Calculated properties

- HfO4Si (I41/amd, no. 141), La_Hf–H_i complex, charge 0, C1 symmetry, atom: the defect's H, with 1 O as neighbours: r2SCAN meta-GGA H...O separation to the closest acceptor toward which the O-H bond is directed 1.87 Å, donor–acceptor distance d(O···O) for the closest acceptor faced by O–H 2.85 Å, angle at H between the donor O and the nearest acceptor (O) that the O-H group faces 168 deg